HSE06 hybrid DFT predicts that a Fe_Pt center in cubic TaPtCuZn (F-43m) (1-in-8 replacement) has a DOS near EF (about ±0.4 eV) of 0.384 states/eV per atom.
r2SCAN+SOC gives monoclinic Ga6PSb5 (Pm) a DOS near EF (about ±0.4 eV) of 0.029 states/eV per atom.